Calculated properties

| Compound | Symmetry | Case | Theory | Remark | Result |
|---|---|---|---|---|---|
| Sc2IrCrO8 | Cmmm | - | r²SCAN | - | density of states N(E) averaged over approximately E_F ± 0.4 eV 0.291 states/eV per atom; electron spin polarization in an energy window around E_F 60.14 %; maximum local spin moment 1.387 Bohr magnetons |
| Mg2Cd3SSe4 | Imm2 | neutral Cd monovacancy (next to 1 S and 3 Se), 30 atoms per supercell | r2SCAN+rVV10 | - | M_tot per cell 1.957 Bohr magnetons; maximum local spin moment 0.336 Bohr magnetons |
| ScSnO2 | R-3m | neutral Sn self-interstitial, relative to the pure elements, supercell of 28 atoms | PBEsol | doubtful | formation energy 3.51 eV |
| In2Sn7(10-10) | P-31m | film thickness 9.9 Å | PBEsol | doubtful: the cells may differ in a second way, such as a distortion that only some of them made, so their differences needn't come from the stated change | surface energy σ 0.48 J/m^2 |